First-principles data

r2SCAN+rVV10 predicts that Cs2Li4SbAs in Pmm2 has an E_f of -0.70 eV atom⁻¹.